When Hf(CN2)2 (space group Pbcn) is calculated with the study of doping limits (r2SCAN, against HSE06's band edges), the n-type Fermi-level limit below E_C is 0.38 eV, the VBM-referenced Fermi energy at the hole-doping limit is 0.83 eV and the larger of the doping-limit offsets E_C − E_lim(n) and E_lim(p) − E_V is 0.83 eV.